Computed values

* pristine surface of amorphous InGaZnO4, N atom (bonded to 2 C and Si) of intact adsorbed SiH(NMe2)3, adsorption density 0.86 nm⁻²: r²SCAN on r²SCAN+rVV10 geometries (remark: one small patch, and a learned potential made the glass; at best metastable, as a reacted form is lower; a bond of the surface opens) Bader charge of N (ground state) -1.51 e, Bader charge of N (with the core hole, counting its charge) -1.32 e, adsorbate's gain of Bader electrons with the core hole (which overstates the charge transfer) 0.14
* amorphous SiO2 with an areal OH density of 4.1 groups/nm², reaction O-H* + (O)2SiHCl* → (O)3SiH* + HCl (later ligand exchange; following O-H* + SiHCl3 → O-SiHCl2* + HCl and then O-H* + O-SiHCl2* → (O)2SiHCl* + HCl; the grafted Si is bonded to two O of the surface), in-plane supercell area 1.45 nm²: ωB97M-V//r²SCAN+rVV10 (remark: not checked against measurements; may be largely strain; one patch of a glass that a learned potential made) reaction energy (to the separated products) 1.92 eV, reaction energy (to the adsorbed products, before desorption) 1.72 eV, desorption energy of the gaseous product 0.19 eV